First-principles data

Calculations on LiGa3O2N2 (space group Pmc21) with HSE06 yield a calculated min. direct gap of 3.51 eV, a calculated fundamental gap including spin–orbit effects of 3.51 eV, a theoretical density of 5.17 g/cc and an energy above the convex hull of competing phases of 9 meV/atom.
With HSE06, we obtain for tetragonal Zr3Ba4O8Se2 (space group I4/mmm) a calculated min. direct gap of 2.50 eV.
With HSE06, we obtain for monoclinic Sn2Ba5O9 (space group C2/m) a calculated min. direct gap of 3.71 eV.
With HSE06, we obtain for monoclinic Ir3Sr2O8 (space group C2/m) a calculated min. direct gap of 1.51 eV.
With HSE06, we obtain for tetragonal In2CuAsSe2 (space group I-4m2) a calculated min. direct gap of 0.52 eV and a calculated fundamental gap including spin–orbit effects of 0.43 eV.
Calculations on monoclinic Ga2Mn3O8 (space group C2/m) with HSE06 yield a calculated min. direct gap of 3.19 eV, a theoretical density of 5.09 g/cc and an energy above the convex hull of competing phases of -4 meV/atom.
Calculations on monoclinic Ti5Hg3Br10 (space group Cm) with HSE06 yield a calculated min. direct gap of 1.08 eV and a calculated fundamental gap including spin–orbit effects of 1.00 eV.
Calculations on monoclinic Zr3Sc2N6 (space group C2/m) with HSE06 yield a calculated min. direct gap of 2.06 eV.